adsorbate-free Si(001)-(2x1), band of the antisymmetric Ge-H stretch of GeH2 bonded to two Ge (one mode per cell) at the reacting site after the step Ge2H6(g) → Ge2H5* + H* (at neighbouring atoms of two dimers in one row (bare Si and bare Ge)), in-plane cell area of 2.4 nm² by DFT-PBEsol (remark: the product may have lower forms) -> avg. bond length (stretching bonds) 1.536 Å